Computed values

cleavage of iodine from surface-bound Al(C2H5)I2, with Al(C2H5)I and I both staying adsorbed, on Al3Ta(110) terminated by aluminum | harmonic transition-state theory on r2SCAN+rVV10//rev-vdW-DF2 (remark: the same calculation in rev-vdW-DF2 missed its lab check on barriers) | log10 of the forward rate constant in s⁻¹ (200 °C): 8.9 | log10 of the forward rate constant in s⁻¹ (300 °C): 9.6 | log10 of the forward rate constant in s⁻¹ (400 °C): 10.0 | log10 of the backward rate constant in s⁻¹ (300 °C, per site at unit coverages): 11.5 | log10 of the reaction probability per collision from the gas (300 °C): 0.0